DFT results

compound	case	method	remark	result
isolated slab with 8 metal-atom layers built from bulk ferroelectric Pca21 ZrO₂ in the (111) orientation	polar axis c, with 4 H2O taken up on each face and 1 × (H⁺ taken off on the positive face and H⁺ added on the negative face) per 46 Å² cell	r²SCAN+rVV10	not checked against measurements	mean bond length ⟨d⟩ between OH and its 2 cation neighbours on the face with negative bound charge 2.22 Å; average Bader charge of OH coordinated to 2 cations on the negatively polarized surface -0.71 e; mean Bader charge of H2O bound to no cations (at the polarization's negative face) -0.01 e; mean M–(μ_1-H₂O) distance on the P− side 2.36 Å; average QTAIM charge of H₂O with 1 cation neighbor at the surface with negative polarization charge 0.00 e
a free-standing (-111) film of 5 cation layers cut from monoclinic (P21/c) Hf0.5Zr0.5O2	Hf and Zr in alternate planes, with 4 H2O taken up on each face per 44 Å² cell	r²SCAN+rVV10	not checked against measurements; some molecules are loosely bound and turn easily; sensitive to the arrangement of H	avg. bond length of OH bound to 2 cations (higher-E_vac face) 2.18 Å; average Bader charge of OH bonded to 2 cations on the surface with the higher vacuum level -0.69 e; mean Bader charge of H2O bound to no cations (at the face with the higher vacuum level) -0.01 e; average bond length d of H₂O with 1 cation neighbor on the higher-vacuum-level side 2.33 Å; atoms-in-molecules (AIM) charge averaged over H₂O species bonded to 1 cation on the face with the higher-lying vacuum level 0.01 e
a free-standing (112) film of 8 cation layers cut from tetragonal (P42/nmc) HfO2	indexed on a 3.6 × 3.6 × 5.2 Å cell, with 3 HF taken up on each face per 36 Å² cell	r²SCAN+rVV10	not checked against measurements; it may have no barrier to the lower form; only metastable	mean surface M–(μ_2-OH) distance 2.14 Å; ⟨q_Bader⟩ of μ_2-OH at the surface -0.67 e; average M–H₂O bond length for surface H₂O coordinated to 1 cation 2.24 Å; average q_Bader of surface H₂O bound to 1 cation 0.06 e